Task: estimate the RPBE//rev-vdW-DF2 result for CH2* on PhEt-covered Ru(0001) (1.3 PhEt nm⁻²) (1.59 nm² cell, PhEt: ethylbenzene) (remark: the same calculation in rev-vdW-DF2 missed its lab check on clean surfaces).
Answer: formation energy (against CH4(g) and H2(g)) 1.01 eV

Q: What does ωB97M-V//ωB97X-D3(BJ) give for the product complex of the gas-phase silylation Ru(CH2CHCH2)2(cod) + SiH4 → Ru(CH2CHCH2)(SiH3)(cod) + CH3CHCH2 (singlet; cod: 1,5-cyclooctadiene) (remark: not checked against measurements)?
A: The enthalpy at 298 K relative to the separated reactants is -34.8 kJ/mol.

Q: What does LAK on r²SCAN geometries give for a Ga atom (bonded to 4 O at 1.81 to 1.87 Å) in indium gallium oxide (amorphous, 1 In per 2 Ga) (defect-free, quenched sample 6) (remark: such values missed their lab check; a learned potential made the glass)?
A: The quadrupole coupling C_Q of ⁷¹Ga is 16.9 MHz.

Q: What does PBEsol ΔSCF on r²SCAN+rVV10 geometries give for an O atom (in C4H10O2Sb; bonded to C and Sb; one of 2 alike) of the adsorbed product of the step N-H* + Sb(OEt)3 → N-Sb(OEt)2* + EtOH on β-Si3N4(0001) with 6.0 NH2 and 6.0 NH per nm² (coverage 0.67 per nm²) (remark: its lab check passed, but had no case like this; the product may have lower forms; less sure, as electrons probably drifted into a level that the hole pulls down)?
A: The core-level O 1s binding energy (from the vacuum level of the adsorbate-free surface, calibrated to one measured line) is 535.44 eV.

Q: What does LAK on r²SCAN geometries give for a Ga atom (bonded to 4 O; 3.63 Å from the defect) at an O vacancy holding one H (charge +1; as H on metal; the missing O was bonded to 1 In, 1 Ga and 2 Zn; nearest metals Zn at 1.9 Å, Zn at 1.9 Å, In at 2.2 Å, Ga at 2.5 Å and Ga at 3.6 Å) in amorphous InGaZnO_x (In/Ga/Zn molar ratio 1/4/1) (remark: such values missed their lab check; a learned potential made the glass)?
A: The quadrupole coupling C_Q of ⁷¹Ga is 28.5 MHz.

Q: What does RPBE//r²SCAN+rVV10 give for the reaction O-H* + Zn(acac)2 → O-Zn(acac)* + Hacac (first ligand exchange) on hydroxylated wurtzite ZnO(0001), with 5.6 bridging OH per nm² (1.08 nm² cell) (remark: not checked against measurements; the polar slab has an unscreened field)?
A: The reaction energy (from the separated reactants to the separated products) is 0.52 eV, the reaction energy (from the separated reactants to the adsorbed products, before desorption) is 1.07 eV and the desorption energy of the gaseous product is -0.56 eV.

Q: What does DFT-r2SCAN give for Ti2AlC (#194) (MAX-phase structure, in tension along [10-10], other stresses relaxed) (remark: past the first instability in r2SCAN)?
A: The transverse strain (perpendicular to the load and to [-12-10], at 15% tensile strain) is -2.7 %, the transverse strain (perpendicular to the load and to [-12-10], at 17.5% tensile strain) is -3.2 %, the transverse strain (perpendicular to the load and to [-12-10], at 20% tensile strain) is -3.8 %, the transverse strain (perpendicular to the load and to [-12-10], at 22.5% tensile strain) is -4.5 % and the transverse strain (perpendicular to the load and to [-12-10], at 25% tensile strain) is -5.7 %.

Task: estimate the r²SCAN with a full core hole result for an O atom (neighbours Zn at 1.94 Å (which has 4 O), In at 2.05 Å (5 O), In at 2.20 Å (6 O), In at 2.27 Å (6 O)) in indium zinc oxide (amorphous, 5 In per 1 Zn) (defect-free, quenched sample 7, 1 eV broadening, energy scale calibrated to ZnO's measured peak) (remark: such values missed their lab check; a learned potential made the glass).
Answer: onset of the O K-edge absorption (where the cross-section reaches 0.25 Mb) 531.37 eV, centroid of the O K-edge absorption (over 528 to 548 eV) 538.67 eV, peak energy of the O K-edge absorption (1st of 3 peaks) 533.4 eV, peak energy of the O K-edge absorption (2nd of 3 peaks) 537.5 eV and peak energy of the O K-edge absorption (3rd of 3 peaks) 545.3 eV

Q: What does PBE0-D3(BJ)//ωB97X-D3(BJ) give for gaseous In(allyl)Me2 (name: (allyl)dimethylindium) (remark: not checked against measurements)?
A: The adiabatic electron affinity is 0.51 eV and the anion vertical detachment energy is 1.17 eV.

Task: estimate the RPBE result for an isolated Nb adatom on Pd(111) (remark: the same calculation in r2SCAN+rVV10 missed its lab check on metal adatoms; the program warned about an electronic state; the slab's magnetism may be an artefact).
Answer: adsorption energy from the free atom (negative if bound) -5.647 eV

Q: What does optB88-vdW//rev-vdW-DF2 give for RuH(PF3)3* dissociation to Ru(PF3)3* + H* on the RuAl(110) surface exposing both Al and Ru (remark: this method puts whole depositions too far uphill)?
A: The reaction energy (each species adsorbed separately) is -0.20 eV.

Q: What does DFT-r2SCAN give for the N-In pair (N_Ge–In_Ge) in germanium (at the measured lattice, charge 0)?
A: The Bader charge of Ge (mean over 3 atoms 2.6 Å from the defect's centre) is 0.40 e, the Bader charge of Ge (mean over 3 atoms 3.3 Å from the defect's centre) is -0.13 e, the Bader charge of Ge (mean over 5 atoms 4.0 Å from the defect's centre) is -0.01 e, the Bader charge of Ge (mean over 2 atoms 4.3 Å from the defect's centre) is 0.00 e, the Bader charge of Ge (mean over 2 atoms 4.7 Å from the defect's centre) is -0.01 e and the Bader charge of Ge (one atom 4.8 Å from the defect's centre) is -0.01 e.

Q: What does PBEsol on HSE06 geometries give for the S-Ga pair (S_N–Ga_Al) in aluminium nitride (charge 0, spin 1/2, about Cs symmetry, nucleus: Ga with 3 N at 1.96 to 1.97 Å, 1 S at 2.36 Å and 1 Al at 2.63 Å, part of the defect and with the most spin) (remark: the isotropic part lacks core polarization)?
A: The isotropic ⁶⁹Ga hyperfine coupling a is 1301 MHz and the axial ⁶⁹Ga hyperfine coupling b (A∥ = a + 2b) is 60.5 MHz.

Task: estimate the r²SCAN ΔSCF result for a Hf atom (bonded to 6 O at 2.01 to 2.74 Å and 1 W at 3.22 Å; 2.0 Å from the defect's centre; 2.6 Å into the monoclinic HfO2(010) from the electrode's outer plane) at an O vacancy (1.9 Å into the monoclinic HfO2(010) from the electrode's outer plane) in a stack of (010)-oriented monoclinic HfO2 between (110)-oriented tungsten electrodes with an additional 5.6 oxygen atoms per square nanometre (remark: atoms' shifts narrowly missed their lab check; one small model of the interface; a final state screened by an electron from the metal, up to 1 eV under the poorly screened one; the oxide's binding energies are probably too high).
Answer: difference of the Hf 4f binding energy from that of gaseous HfF4 (the solid's counted from the Fermi level, and the gas's from the vacuum level) -9.26 eV

Task: estimate the HSE06 on r²SCAN geometries result for F-43m GaAs containing 6.9×10²⁰ cm⁻³ of Al_Ga defects (3.12% of Ga sites) (periodic array of neutral dopants, at the undoped r2SCAN lattice, no spin-orbit coupling) (remark: not checked against measurements).
Answer: number of free carriers per dopant in the host's bands 0.00, calculated band gap of the undoped host 1.304 eV and calculated gap between the doped cell's filled and empty bands (at the sampled k-points) 1.345 eV

Q: What does transition-state theory on PBEsol with r²SCAN+rVV10's prefactor give for an isolated Ni atom adsorbed on the basal plane of single-layer 1T-PtSe2 (remark: the same calculation in r2SCAN+rVV10 missed its lab check on barriers)?
A: The rate per path of hopping in the easiest direction (25 °C) is 23000 s⁻¹, the rate per path of hopping in the easiest direction (100 °C) is 1.1e+06 s⁻¹, the rate per path of hopping in the easiest direction (250 °C) is 8.9e+07 s⁻¹ and the rate per path of hopping in the easiest direction (400 °C) is 1e+09 s⁻¹.

Q: What does r²SCAN ΔSCF on r²SCAN+rVV10 geometries give for a surface Ga atom (bonded to 3 O, and to Cl of the adsorbate; level with the adsorbate-free surface's top heavy atom; one of 3 alike) beside reacted SiH2Cl2 (split into SiH2 (on O) and 2 × Cl (on Ga)) on beta-Ga2O3 (010) (clean surface) (coverage 0.73 per nm²) (remark: its lab check passed, but had no case like this; the surface is metastable, as it has a lower form; its calibration, in a metal, may not carry over; other products may be lower)?
A: The core-level Ga 2p3/2 binding energy (from the vacuum level of the adsorbate-free surface, calibrated to one measured line) is 1123.78 eV.

Task: estimate the r²SCAN+rVV10 with HSE06 band edges result for Ga on the Cd site in cadmium(II) telluride (with the pure elements as reservoirs) (remark: not checked against measurements).
Answer: formation energy with Fermi level in mid gap 0.38 eV and most stable charge with Fermi level in mid gap 1 e

Task: estimate the r²SCAN+rVV10 result for the etch step (*O)3SiCl + HCl(g) + H2O(g) → (*O)2SiCl2 + *OH + H2O(g) (HCl breaking the Si-O back bond, with H2O as the proton's relay) on SiO2(101) surface in the α-cristobalite phase with a silanol number of 4.9 OH/nm² (single silanols) (1.63 nm² cell) (remark: a proton is already shared or passed in the adsorbed state).
Answer: zero-point correction to the activation barrier (from the adsorbed state) -0.10 eV and zero-point correction to the co-adsorption energy of both molecules before reaction 0.26 eV

Task: estimate the DFT-PBEsol result for the band of the symmetric Hf-F stretch of F bonded to two Hf (mixed with the Hf-F stretch of F bonded to Hf and Mo; one mode per cell) at the reacting site after the step MoF6 → MoF5* + F* on clean monoclinic HfO2(-111) surface (1.3 nm² cell) (remark: not checked against measurements; other bonds also changed, which the equation doesn't show; the product may have lower forms; less sure, as it couples to atoms that were held).
Answer: infrared intensity (per cell, field normal to the surface) 14 km/mol

Task: estimate the DFT-r2SCAN result for an O atom (bonded to 2 Ga and 1 Zn; 3.90 Å from the defect) at an O vacancy holding one H (charge -1; as H on metal; the missing O was bonded to 1 Ga and 2 Zn; nearest metals Zn at 1.3 Å, Zn at 2.0 Å, Ga at 2.7 Å, Ga at 3.2 Å and Ga at 3.4 Å) in gallium zinc oxide (amorphous, 1 Ga per 2 Zn) (remark: not checked against measurements; a learned potential made the glass; metals trap two of the electrons, and in HSE06 such forms are almost never as stable as charge +1; without the cell's charged background, about 0.2 eV higher per unit of positive charge; with the core hole its sign may differ).
Answer: initial-state O 1s binding-energy shift (relative to its element's mean in the defect-free film) -0.16 eV and initial-state O 1s binding-energy shift (relative to the same atom without the defect) -0.05 eV

Q: What does ωB97X-D3(BJ) give for the product complex of the gas-phase ligand exchange Rh(acac)(cod) + BCl3 → Rh(cod)Cl + BCl2OC(CH3)(CHC(CH3)(O)) (singlet; acac: acetylacetonate, cod: 1,5-cyclooctadiene)?
A: The entropy at 298 K and 1 bar relative to the separated reactants is -178.5 J/(mol K), the Rh-Cl distance (additional bond between the two reactants) is 2.49 Å, the Rh-Cl Mayer bond order (additional bond between the two reactants) is 0.41 and the total Hirshfeld charge on the first reactant's atoms is 0.45 e.

Q: What does harmonic transition-state theory on r²SCAN+rVV10//rev-vdW-DF2 give for H2* → 2 H* on Si-terminated NiSi2(111) at 13.0 Si nm⁻² precoverage (1.15 nm² cell) (remark: the same calculation in rev-vdW-DF2 missed its lab check on clean surfaces' barriers; the surface itself rearranges)?
A: The log10 of the forward rate constant in s⁻¹ (200 °C) is 4.3, the log10 of the forward rate constant in s⁻¹ (300 °C) is 5.2, the log10 of the forward rate constant in s⁻¹ (400 °C) is 5.9, the log10 of the backward rate constant in s⁻¹ (300 °C, per site at unit coverages) is 2.4 and the log10 of the reaction probability per collision from the gas (300 °C) is -6.6.

Q: What does LAK on r²SCAN+rVV10 geometries give for 2H-MoTe2 (P63/mmc) with I on 1% of the Te sites (2.6×10²⁰ cm⁻³) (bulk layered crystal, periodic array of neutral dopants, at the undoped r2SCAN+rVV10 lattice, no spin-orbit coupling) (remark: the same calculation in HSE06 missed its lab check)?
A: The calculated change in the band gap (undoped host with as many electrons in jellium) is 0.001 eV.

Task: estimate the r²SCAN+rVV10 result for polar orthorhombic (Pca21) ZrO2 with Ge on 3.12% of the cation sites and Sn on 3.12% of the cation sites (stress-free, one quasi-random Zr30GeSnO64 cell, uniform polarization reversal with the polar and spacer layers swapping roles) (remark: not checked against measurements).
Answer: energy of the reversed state relative to the start, with the dopants left in place 0.9 meV per formula unit and spontaneous polarization (half the charge switched along c) 47.4 μC/cm²

Task: estimate the r²SCAN ΔSCF result for an O atom (neighbours Ga at 1.86 Å (which has 4 O), In at 2.25 Å (5 O), In at 2.35 Å (6 O), In at 2.41 Å (6 O); 2.4 Å from the defect) at an O vacancy (charge 0; the missing O was bonded to 1 In and 2 Ga; nearest metals Ga at 1.7 Å, Ga at 2.0 Å, In at 2.4 Å, In at 2.9 Å and Ga at 3.7 Å) in indium gallium oxide (amorphous, 2 In per 1 Ga) (remark: not checked against measurements; a learned potential made the glass; it may ionize in a larger cell).
Answer: core-level O 1s binding-energy shift (relative to its element's mean in the defect-free film) 0.08 eV

Task: estimate the RPBE//r²SCAN+rVV10 result for the etch step *TaOCl + *Cl → TaOCl2(g) (the Ta is an adatom, and takes Cl from the terrace) on Ta(110) whose terrace holds 4.9 Cl atoms per nm² (1.23 nm² cell) (remark: not checked against measurements).
Answer: activation barrier 0.53 eV and reverse barrier (from an intermediate) 0.19 eV

Q: What does TASK give for N on O's site near the interface of amorphous SiO2 on amorphous InGaZnO4 (2.5 Å into the amorphous InGaZnO4 from interface 1, at a site bonded to 1 Ga + 1 In + 1 Zn) (remark: one site in one model; includes a wider rearrangement of the stack; not converged with the cell's size; the same calculation in HSE06 missed its lab check)?
A: The effective correlation energy U (charge +1) is -1.03 eV and the effective correlation energy U (charge 0) is 0.46 eV.

Q: What does rev-vdW-DF2 give for atomic hydrogen on Mo(111) (the most weakly bound atom of an adsorbed layer of 15.5 H atoms/nm² (8 per cell), with the others left on the surface, most stable site)?
A: The vibrational frequency of H in the fixed host (lowest of three modes) is 406 cm⁻¹, the vibrational frequency of H in the fixed host (middle of three modes) is 1135 cm⁻¹ and the vibrational frequency of H in the fixed host (highest of three modes) is 1335 cm⁻¹.

Task: estimate the RPBE on PBEsol geometries result for substitutional Re on the Nb site at the 1/2⟨111⟩ screw dislocation in columbium (#229) (Burgers vector 1/2⟨111⟩, line along ⟨111⟩, one defect per 8.5 Å of line) (remark: the same calculation in r2SCAN missed its lab check in other metals; only the best place tried, as it's hardly bound or is repelled).
Answer: binding energy to the dislocation (positive if they attract) -0.03 eV

Q: What does ωB97M-V/C-PCM//B3LYP-D4 give for the cleavage of the Si–N bond of the silicon nitride cluster model SiF3-NHSiH3 by H3PO4 in aqueous solution (2 further explicit waters, etchant at 1 mol/L, associative path) (remark: this method missed its lab check; rough, as its top isn't a saddle; ωB97M-V's Si-N barriers are far below those from measured etch rates)?
A: The Gibbs energy barrier at 25 °C (largest rise from the reactants or any minimum reached first, even off the path) is 51.5 kJ/mol and the log10 of the Eyring rate per bond in s⁻¹ (25 °C, 1 mol/L of etchant) is 3.8.

Q: What does r²SCAN on HSE06 geometries give for Os on the Al site in corundum (aluminum(III) oxide) (charge +2, spin 3/2, about C3 symmetry, nucleus: Al with 6 O at 1.80 to 2.07 Å, 2.9 Å from the atom with the most spin, mean of 3 alike) (remark: the isotropic part lacks core polarization)?
A: The isotropic ²⁷Al hyperfine coupling a is 6.18 MHz and the axial ²⁷Al hyperfine coupling b (A∥ = a + 2b) is 0.93 MHz.